According to r2SCAN with a full core hole, an O atom (neighbours Zn at 1.96 Å (which has 4 O), Zn at 2.02 Å (4 O), In at 2.09 Å (4 O), Zn at 2.10 Å (4 O); 2.3 Å from the defect) at an O vacancy (charge 0; the missing O was bonded to 2 In and 2 Zn; nearest metals Zn at 2.1 Å, In at 2.3 Å, Zn at 2.3 Å, In at 2.5 Å and Zn at 2.9 Å) in amorphous InGaZnO_x (In/Ga/Zn molar ratio 5/1/6) (1 eV broadening, energy scale calibrated to ZnO's measured peak) (remark: such values missed their lab check; a learned potential made the glass; it may ionize in a larger cell) has an E_onset (O K-edge, σ = 0.25 Mb) of 531.28 eV, an O K-edge XAS centroid (528–548 eV) of 538.48 eV, an O K-edge XAS peak position (1st of 3 peaks) of 534.4 eV, an O K-edge photoabsorption peak location (no. 2 of 3) of 538.1 eV and an energy of the 3rd of 3 peaks in the O K-edge XAS spectrum of 540.8 eV.

At the r2SCAN with half a core hole level, an O atom (neighbours Ga at 1.82 Å (which has 4 O), In at 2.07 Å (5 O), In at 2.09 Å (6 O)) in amorphous In-Ga-Zn oxide (In:Ga:Zn = 3:1:1) (defect-free, quenched sample 4, 1 eV broadening, energy scale calibrated to ZnO's measured peak) (remark: such values missed their lab check; a learned potential made the glass) shows an E_onset (O K-edge, σ = 0.25 Mb) of 531.91 eV, an O K-edge XAS centroid (528–548 eV) of 539.11 eV, an O K-edge XAS peak position (1st of 4 peaks) of 534.8 eV, an O K-edge photoabsorption peak location (no. 2 of 4) of 537.8 eV, an energy of the 3rd of 4 peaks in the O K-edge XAS spectrum of 540.1 eV and an energy of the 4th of 4 peaks in the oxygen K-edge X-ray absorption spectrum of 546.4 eV.